First-principles data

## amorphous Co86P14
DFT (r2SCAN) results
remark: a learned potential made the glass
volumetric mass density: 8.361 g/cm³
mean number of nearest neighbours: 12.335
mean bond distance: 2.493 Å
formation energy: -0.036 eV/atom

## amorphous aluminum niobium oxide (Nb/(Al+Nb) = 0.44)
r2SCAN+rVV10 results
remark: a learned potential made the glass
density d: 3.99 g/cm³